A (100)-oriented surface of Ga3P2As (C2/m, monoclinic) (11.8 Å film) was studied in HISS+SOC (remark: doubtful: it includes the strain energy of another functional's geometry), where its γ_surf equals 0.85 J m-2.

The (110) surface of Al2SbBi (I-42d) (4.4 Å film) was studied in r2SCAN+rVV10, where its γ_surf equals 0.56 J m-2.

Within MS-B86bl, the (110) surface of MgZrRhIn (F-43m) (7.0 Å film) (remark: doubtful: it includes the strain energy of another functional's geometry) is found to have a γ_surf of 1.40 J m-2.

A (010)-oriented surface of TbSeO3Cl (Pnma, orthorhombic) (3.5 Å film) was studied in HSE06 (remark: doubtful: it includes the strain energy of another functional's geometry), where its γ_surf equals 0.42 J m-2.

A (110)-oriented surface of ordered Hf0.25Zr0.5Ti0.25N (P4mm, tetragonal) (4.5 Å film) was studied in r2SCAN, where its γ_surf equals 1.55 J m-2.

Within MACE-MPA-0 (machine-learned potential), the (110) surface of ZrTi3V2C6 (C2/m) (8.7 Å film) is found to have a γ_surf of 2.47 J m-2.

A (10-11)-oriented surface of Sc2Ag2C (R-3m, rhombohedral) (11.2 Å film) was studied in PBEsol (remark: doubtful: the cells may differ in a second way, such as a distortion that only some of them made, so their differences needn't come from the stated change), where its γ_surf equals 1.11 J m-2.

Within r2SCAN, a (10-11)-oriented surface of vanadium(III) sulfide (V2S3) (R-3c, rhombohedral) (7.0 Å film) (remark: doubtful) is found to have a γ_surf of 0.55 J m-2.

Within LDA, a (110)-oriented surface of ordered In0.5Al0.5Se (P-1, triclinic) (14.1 Å film) (remark: doubtful: it includes the strain energy of another functional's geometry) is found to have a γ_surf of 0.44 J m-2.

Within r2SCAN, a (0001)-oriented surface of Mg2In7 (P-31m, trigonal) (14.4 Å film) is found to have a γ_surf of 0.46 J m-2.

Within HSE12s, a (100)-oriented surface of Sc5SiTe4 (I4/m, tetragonal) (18.2 Å film) (remark: doubtful: it includes the strain energy of another functional's geometry) is found to have a γ_surf of 0.83 J m-2.

Within r2SCAN+rVV10, a (110)-oriented surface of inverse Heusler Fe2CoSi (5.9 Å film) is found to have a γ_surf of 2.62 J m-2.

Within PBEsol, the (10-10) surface of La6GaSb2 (P-62m) (14.7 Å film) is found to have a γ_surf of 0.92 J m-2.

Within PBEsol, a (110)-oriented surface of Cu2SiO3 (Cmc21, orthorhombic) (14.0 Å film) is found to have a γ_surf of 0.59 J m-2.

Within BEEF-vdW, a (11-20)-oriented surface of In4NP3 (P3m1, trigonal) (4.0 Å film) (remark: doubtful: it includes the strain energy of another functional's geometry) is found to have a γ_surf of 0.42 J m-2.

A (010)-oriented surface of MnIr5 (Cmmm, orthorhombic) (17.0 Å film) was studied in SevenNet-l3i5 (machine-learned potential), where its γ_surf equals 2.43 J m-2.

The (110) surface of Sr3YZn4 (P4/mmm) (13.2 Å film) was studied in PBEsol, where its γ_surf equals 0.72 J m-2.

Within r2SCAN, a (10-10)-oriented surface of Y2Rh3Si (P63/mmc, hexagonal) (14.2 Å film) is found to have a γ_surf of 1.75 J m-2.

Within PET-OMAD-S (machine-learned potential), a (010)-oriented surface of Ta3W2C5 (Immm, orthorhombic) (8.8 Å film) is found to have a γ_surf of 1.42 J m-2.

A (110)-oriented surface of Sc5Ir4Pd (P4/mmm, tetragonal) (8.9 Å film) was studied in PET-OMAD-S (machine-learned potential), where its γ_surf equals 1.80 J m-2.

Within optB88-vdW, a (110)-oriented surface of TiV4Pt5 (P4/mmm, tetragonal) (7.6 Å film) (remark: doubtful: it includes the strain energy of another functional's geometry) is found to have a γ_surf of 2.76 J m-2.

A (010)-oriented surface of TiCoNi2Al2 (Cmmm, orthorhombic) (6.2 Å film) was studied in EAM (force field), where its γ_surf equals 1.19 J m-2.

Within PBEsol, the (001) surface of LaGa3 (C2/m) (13.9 Å film) is found to have a γ_surf of 1.08 J m-2.

Within r2SCAN+D3(BJ)+SOC, a (10-10)-oriented surface of Ti2Ge (P63/mmc, hexagonal) (11.6 Å film) is found to have a γ_surf of 2.62 J m-2.

Within HSE06, a (100)-oriented surface of Sr2Cu (I4/mmm, tetragonal) (9.5 Å film) (remark: doubtful: it includes the strain energy of another functional's geometry) is found to have a γ_surf of 0.55 J m-2.

Within HSE06, a (010)-oriented surface of Au6Ag5Ge (C2/m, monoclinic) (4.3 Å film) (remark: doubtful: it includes the strain energy of another functional's geometry) is found to have a γ_surf of 0.95 J m-2.

A (010)-oriented surface of Tl2Cu2HfS4 (C2/m, monoclinic) (5.6 Å film) was studied in r2SCAN, where its γ_surf equals 0.52 J m-2.

A (010)-oriented surface of PtPdTe2Se2 (Pc, monoclinic) (19.6 Å film) was studied in rVV10 (remark: doubtful: it includes the strain energy of another functional's geometry), where its γ_surf equals 0.38 J m-2.

A (11-20)-oriented surface of Rh3Zn2Sb (P-3m1, trigonal) (6.5 Å film) was studied in WC (remark: doubtful: it includes the strain energy of another functional's geometry), where its γ_surf equals 1.61 J m-2.

The (100) surface of SrAuCuGe2 (I-4m2) (4.3 Å film) was studied in LDA (remark: doubtful: it includes the strain energy of another functional's geometry), where its γ_surf equals 1.19 J m-2.

Within HSEsol, the (110) surface of MgIr4 (I4/m) (4.3 Å film) (remark: doubtful: it includes the strain energy of another functional's geometry) is found to have a γ_surf of 3.19 J m-2.

A (100)-oriented surface of tantalum phosphide (TaP) (I41md, tetragonal) (6.6 Å film) was studied in r2SCAN+SOC (remark: doubtful: it includes the strain energy of another functional's geometry), where its γ_surf equals 2.84 J m-2.